Calculated properties

Calculations on Pt3Ga2Si4 [P-3m1] with r²SCAN yield an enthalpy of formation of -0.54 eV per atom.